DFT results

| Formula | Symmetry | Functional | Calculated smallest direct gap [eV] |
|---|---|---|---|
| HgInPSe | #160 | HSE06 | 0.619 |